Calculated properties

When an O atom (bonded to 3 Al at 1.77 to 1.86 Å; 2.4 Å from the defect's centre; 2.9 Å into the amorphous Al2O3 from the interface) at an O vacancy (charge -2; 5.2 Å into the amorphous Al2O3 from the interface) in a stack of amorphous SiO2 capped with amorphous Al2O3 is calculated with HSE06 ΔSCF (remark: atoms' shifts narrowly missed their lab check; one small model of the interface), the E_B − ⟨E_B⟩ for O 1s (average taken inside the amorphous Al2O3 without the defect) is -0.26 eV.
We ran PBE0-D3(BJ)/SMD//B3LYP-D4 with no outer waters on the aqueous complexation reaction [Ge(OH)6]²⁻ + C7H6O3 = [Ge(C7H4O3)(OH)4]²⁻ + 2 H2O (ligand, in any protonation state: salicylate) (remark: not checked against measurements, and ωB97M-V/SMD's mean absolute error on binding constants is 9.3 log units) and found that its logarithmic equilibrium constant log K at 25 °C is 13.5.
When the reaction Si-O + H2 → Si-H + H-O of one molecule with one Si-O bond in regular-density glassy SiO2 (structure created by bond switching) (at one Si–O–Si linkage of 143°, 1.64 Å breaking bond selected for a low-energy final state, target Si bonded to 4 O, leaving O to 2 Si) is calculated with rev-vdW-DF2 on r²SCAN+rVV10 geometries (remark: barely checked against measurements; the glass is a bond-switching model; probably about 0.2 eV too low, to judge by coupled cluster on molecules), the barrier height ΔE‡ relative to the infinitely separated molecule and glass is 2.07 eV and the activation energy relative to the molecule's lowest-energy state next to the bond is 2.20 eV.
We ran harmonic transition-state theory on RPBE//rev-vdW-DF2 on the reaction CH3OH* + I* → CH3O* + HI* on Mo(321) precovered with 5.4 I per nm² (1.11 nm² cell) and found that its log10(k_f/s⁻¹) at 200 °C, per site at unit coverages is 8.4, its log10(k_f/s⁻¹) at 300 °C, per site at unit coverages is 9.2, its log10(k_f/s⁻¹) at 400 °C, per site at unit coverages is 9.8 and its 300 °C reverse rate constant per site at unit coverages, log10(k/s⁻¹) is 5.3.
When InN (P63mc) with Ge on 6.25% of the In sites (2.0×10²¹ cm⁻³) (periodic array of neutral dopants, at the undoped r2SCAN lattice, no spin-orbit coupling) is calculated with r²SCAN (remark: the same calculation in HSE06 missed its lab check), the Fermi energy E_F above the valence-band maximum (VBM) is 1.979 eV, the upward shift of the absorption onset energy is 2.178 eV, the electron conductivity effective mass is 0.580 m_0 and the plasma energy E_p without background dielectric screening is 2.18 eV.
When a regular Al-O bond near the HfO2(100) (orthorhombic)/Al2O3 (amorphous) interface (1.1 Å into the amorphous Al2O3 from interface 1, total charge 0, reaction: Al-O + H2 → Al-H + H-O) is calculated with HSE06 (remark: one path at one site in one model; an end point may not be fully relaxed; may include a change elsewhere in the stack; r2SCAN's zero-point terms may not suit the hybrids; not checked against measurements), the energy at the top of the minimum-energy path relative to the unreacted neutral site and isolated H2 is 2.64 eV.
When the ligand transfer F* + AlCl(CH3)2 → Cl* + AlF(CH3)2, which hands Cl to a top Al atom (originally bonded to 5 F; already with 2 Cl in place of as many F) on fivefold-coordinated site on the α-AlF3 (01-12) surface (1.92 nm² surface cell) is calculated with r²SCAN+rVV10 (remark: not checked against measurements; other bonds change too; the ligand ends on another atom), the energy change of reaction, separated reactants to products after desorption is 0.58 eV and the energy change on desorption of the gaseous product is 1.63 eV.
We ran PBEsol on oxygen-deficient Mg-doped rutile TiO2 (1 Ti-site Mg and 1 O vacancy in 8 f.u.) ((101) epilayer commensurately strained on SnO2, most stable atomic arrangement identified, sp. gr. P1, crystallographic axes of ideal rutile) (remark: not checked against measurements; for one orientation of the dopants; the film keeps a shear from its dopants' order) and found that its unit cell parameter a is 4.747 Å, its lattice parameter b is 4.770 Å and its c lattice parameter is 2.954 Å.
When AlN (hexagonal, P63mc) with 2.78% S occupancy on the N site (1.3×10²¹ cm⁻³) (periodic neutral dopants, r2SCAN lattice of the undoped material, dopant site symmetry m, SOC not included) is calculated with TASK on r²SCAN geometries (remark: not checked against measurements), the zone-folding-corrected conduction-band group velocity relative to the undoped band's, at the Fermi level that one electron per dopant would give is 0.91, the spectral weight retained by the unfolded CB at the energy that one electron per dopant would fill it to is 79 %, the relative S weight in conduction-band states at the one-electron-per-dopant filling level is 4.0 % and the replaced-atom character of the undoped conduction band at the energy corresponding to a filling of one electron per dopant is 1.0 %.
When an O atom (bonded to 2 Si at 1.62 to 1.65 Å with an angle of 132°; 3.1 Å from the defect's centre; 1.5 Å into the amorphous SiO2 from the interface) at a Si dangling bond (backed by two Si and one Ge, a centre of the Pb family) (charge 0; spin moment 1 μB; 0.9 Å into the Si0.75Ge0.25 from the interface) in a stack of SiO2 on Si0.75Ge0.25(001) biaxially strained to the Si lattice constant is calculated with r²SCAN ΔSCF on HSE06 geometries (remark: atoms' shifts narrowly missed their lab check; one small model of the interface; the alloy is an ordered stand-in; the mean of any spin-split line), the E_B − ⟨E_B⟩ for O 1s (average taken inside the amorphous SiO2 without the defect) is -0.88 eV.
When H3O⁺-assisted hydrolysis of AlCl2(H2O)–OAl(OH)2(H2O) (a cluster mimicking Al2O3) at the Al–O bond in water (reactants plus 3 explicit H2O, etchant conc. 1 M, hydrolysis route) is calculated with r²SCAN-D4/SMD//B3LYP-D4 (remark: this method missed its lab check; includes the metal's uptake of water; the metal may hold too few waters; forms with a further bridge, which can be much lower, were left out), the free energy of the pre-reaction complex with respect to the isolated reactants at 25 °C is -48.7 kJ/mol, the ΔG_TS relative to the free reactants for Al–O bond scission at 25 °C is -17.0 kJ/mol and the relative free energy of the product complex (PC) at 25 °C, with the sum of the isolated reactants set to zero is -27.3 kJ/mol.
We ran rev-vdW-DF2 on Co in place of one Ru atom 2.3 Å below the Ru(10-11) surface (remark: its moment differs between functionals, so its structure may too; a lower magnetic state may have been missed) and found that its change in the slab's magnetic moment is 0.0 μ_B.
When Ni (A1 (fcc), Fm-3m) is measured, the work function is 5.01 eV (photoelectric emission). When the (221) face of Ni (space group Fm-3m) (vicinal to (111), no surface reconstruction) is calculated with r²SCAN+rVV10 on rescaled PBEsol geometries (remark: not checked against measurements), the vacuum work function is 4.64 eV.
We ran r²SCAN on r²SCAN+rVV10 geometries on the reaction Sn-O + HCl → Sn-Cl + H-O of one molecule with one Sn-O bond in SnO2 glass (one typical bond, r = 2.05 Å, θ(Sn–O–Sn) = 102°/130° to it, nearest neighbors of attacked Sn: 6 O, of leaving O: 3 Sn) (remark: the same calculation in r2SCAN+rVV10 missed its lab check on reaction energies; a learned potential made the glass; other bonds change too; the search is unsure in glasses with a metal; the molecule falls apart with no barrier; includes a lasting rearrangement of the glass) and found that its Δ_rE relative to the infinitely separated molecule and glass, negative if exoergic is 2.46 eV.
We ran PBEsol on r²SCAN geometries on Ti diffusing by the vacancy mechanism in IrO2 (space group P4_2/mnm) (on the Ir sublattice, in a pair with one Ir vacancy) (remark: not checked against measurements; a lower path may be missing; activation energies built on it missed their lab check) and found that its activation energy for migration in the [001] direction is 4.88 eV, its upper bound on the barrier to 3D long-range migration, E_m is 4.88 eV and its maximum saddle-point energy of the dopant-moving jumps, with the lowest dopant–vacancy pair as zero is 2.48 eV.
When an M-phase (P21/c) HfO2 (-111) film with 6 layers of metal ions and vacuum on both sides (with 2 H2O taken up on each face, doped with 1 Si for Hf per 44 Å² cell, dopants in the outermost cation layer) is calculated with one-shot HSE06 on r²SCAN+rVV10 orbitals and geometries (remark: the same calculation in r2SCAN+rVV10 missed its lab check; includes a lasting rearrangement of the host), the dopant segregation energy referenced to the film's central layers (negative when segregation is favoured) is -1.385 eV per Si.